* hydroxylated α-Al2O3(0001) with a bridging OH density of 15.3 nm⁻², band of the bend of OH bonded to two Al (the lower in wavenumber of 2 such; one mode per cell) at the reacting site before the step O-H* + SiH3(NSi2H6) → O-SiH3* + disilazane, cell area 1.4 nm²: r2SCAN+rVV10 (remark: not checked against measurements; less sure, as it couples to atoms that were held) IR intensity per cell from the dynamic dipole normal to the surface 3.7 km/mol
* wurtzite-structure AlN containing 8.33 at.% calcium and 8.33 at.% silicon relative to total cations, (0001) thin film under -3% biaxial strain, one quasirandom Al40Ca4Si4N48 supercell: r2SCAN+rVV10 (remark: not checked against measurements) a-axis lattice constant 3.047 Å, c 5.130 Å
* a-InGaZnO (In:Ga:Zn = 3:1:2), O atom (bonded to 3 In; 3.08 Å from the defect) at an O vacancy holding two H (charge +2; as one H on metal and a hydroxyl; the missing O was bonded to 2 In and 1 Ga; nearest metals In at 2.1 Å, In at 2.4 Å, Ga at 2.4 Å, Ga at 3.2 Å and Zn at 3.5 Å): r²SCAN (remark: such values missed their lab check; a learned potential made the glass) NQCC C_Q for ¹⁷O 6.03 MHz, quadrupolar asymmetry 0.48
* zinc blende SiGe, vanadium at an interstitial site, atomically ordered alloy, global-minimum geometry for each charge state q: r²SCAN (remark: not checked against measurements) isotropic elastic dipole in charge state +2 with the Fermi level at the VBM (positive for lattice expansion) 5.5 eV
* bare W(100), one impact of a neutral 15 eV He atom, incident along the normal, on a line that passes 0.77 Å from W at the top and 1.23 Å from W 1.5 Å below the top, slab at 0 K, depths below the host's highest atom, negative above it: r2SCAN molecular dynamics (remark: one trajectory, not a mean) instantaneous depth of the bombarding particle 16.9 fs into the trajectory -0.69 Å, instantaneous depth of the bombarding particle 22.3 fs into the trajectory -0.88 Å, instantaneous depth of the bombarding particle 28 fs into the trajectory -1.82 Å, instantaneous depth of the bombarding particle 30.5 fs into the trajectory -2.39 Å, instantaneous depth of the bombarding particle 35.5 fs into the trajectory -3.52 Å
* cubic molybdenum (Mo) (space group Im-3m), [1-11]-oriented step edge on the (110) face, stepped (6 5 -1) face without reconstruction, monolayer steps, 14.1 Å terrace width, 12-coordinate Mo atom counting bonds up to 3.25 Å: PBEsol displacement Δz from the ideal bulk site along the outward normal of the vicinal surface 0.05 Å, mean signed deviation of bond lengths from their bulk values -0.4 %, mean energy of the filled d states (EF set to zero) -2.53 eV
* rock-salt MgO with 6 Be for Mg in 16 formula units, lowest arrangement found, stress-free: r2SCAN+rVV10 (remark: not checked against measurements; the rock-salt cell is probably only metastable; the rock-salt cell is far from its ideal form) E − [0.625 E(rs-MgO) + 0.375 E(wz-BeO)] 337.6 meV per formula unit
* amorphous In-Ga-Zn oxide (In:Ga:Zn = 1:3:6), O atom (of a hydroxyl; neighbours Zn at 1.97 Å (which has 4 O), In at 2.14 Å (5 O); H at 0.970 Å; 0.97 Å from the defect) at interstitial H (charge +1; as a hydroxyl; nearest metals Zn at 2.5 Å, Zn at 2.5 Å, In at 2.7 Å, Ga at 2.9 Å and Zn at 3.0 Å): r²SCAN (remark: such values missed their lab check; a learned potential made the glass; the structure isn't a minimum in HSE06; the sign means little, as η is near 1) NQCC C_Q for ¹⁷O 7.36 MHz, quadrupolar asymmetry 0.89
* t-Hf0.5Zr0.5O2:Gd (P42/nmc) with 18.8% Gd on the cation sublattice and 4.69% charge-compensating V_O on the O sublattice, zero stress, one Hf13Zr13Gd6O61 special quasirandom structure (SQS): LDA (remark: not checked against measurements; the tetragonal cell is distorted, and is tetragonal only on average; nearer to cubic than to tetragonal) orientationally averaged ε∞ 5.19
* CaTiO3-based perovskite alloy with 4 La on the Ca sublattice and 4 Al on the Ti sublattice per 8 formula units, single SQS, zero stress, space group P1, pseudocubic axes with a ≤ b ≤ c: r2SCAN+rVV10 (remark: not checked against measurements) a-axis lattice constant 3.789 Å, unit-cell dimension b 3.809 Å, lattice constant c 3.814 Å, volume per f.u. 55.04 Å^3
* a-InGaZnO4 at a low density of 5.24 g/cm³, In atom (neighbours O at 2.14, 2.16, 2.19, 2.22, 2.23 and 2.36 Å; nearest metal Ga at 3.00 Å; 4.99 Å from the defect) at an O vacancy (charge +1; the missing O was bonded to 1 In and 2 Zn; nearest metals Zn at 2.1 Å, Zn at 2.2 Å, In at 2.2 Å, Zn at 3.5 Å and In at 5.0 Å): HSE06 on r2SCAN geometries (remark: a learned potential made the glass; this form is never the stable one in HSE06) local s spin magnetization inside the PAW sphere 0.010 electrons, p contribution to the atom's net spin in its projector augmented-wave (PAW) sphere 0.004 electrons, local d spin magnetization in the PAW sphere 0.001 electrons
* vacuum-separated HfO2 (110) slab containing 6 cation planes and constructed from the tetragonal structure (space group P42/nmc), planes indexed in a 3.6 Å × 3.6 Å × 5.2 Å cell, 3 O → 2 N exchanges at a coverage of 1 per 26 Å² cell on each face: one-shot HSE06 on r2SCAN+rVV10 orbitals and geometries (remark: this method missed its lab check; it may have no barrier to the lower form; only metastable; the k-mesh can miss a band edge) ionization energy from the bulk VBM averaged over both surfaces 9.21 eV
* Si dangling bond (backed by three N) with added Cl near the interface of SiO2 on Si3N4, 6.8 Å deep in a-Si3N4, measured from interface 1: r²SCAN (remark: one site in one model; a nearby site is lower; a lower state of another sort isn't counted; the site was built around H, so may be tight; a lower structure may be missing; not checked against measurements) dissociation energy for release of a free Cl atom, defect charge q = 0 in both initial and final states 3.74 eV
* gaseous WCp(CO), name: carbonyl(cyclopentadienyl)tungsten: binary-encounter-Bethe (BEB) theory on Hartree-Fock orbitals with an ωB97M-V threshold (remark: not checked against measurements; Hartree-Fock's electronic state may differ from DFT's; a ground state's spin is unsure) total electron-impact ionization cross section Q_ion(50 eV) 17.3 Å², total electron-impact ionization cross section Q_ion(70 eV) 18.3 Å², total electron-impact ionization cross section Q_ion(100 eV) 17.9 Å², total electron-impact ionization cross section Q_ion(200 eV) 14.3 Å², total electron-impact ionization cross section Q_ion(500 eV) 8.45 Å², total electron-impact ionization cross section Q_ion(1000 eV) 5.15 Å²
* elementary step CH2NH2* + * → CH2* + NH2* on Si-terminated NbSi2(10-12): harmonic transition-state theory on optB88-vdW//rev-vdW-DF2 (remark: the same calculation in rev-vdW-DF2 missed its lab check on barriers) log10(k1/s⁻¹), forward step, T = 200 °C 0.8, log10(k1/s⁻¹), forward step, T = 300 °C 3.1, log10(k1/s⁻¹), forward step, T = 400 °C 4.7, log10 kb (s⁻¹ per site, unit coverages) at 300 °C -6.0
* the gas-phase dissociation GeHMeCl⁻ → GeHMe⁻ + Cl: ωB97M-V//ωB97X-D3(BJ) (remark: not checked against measurements) energy of dissociation at 0 K 4.50 eV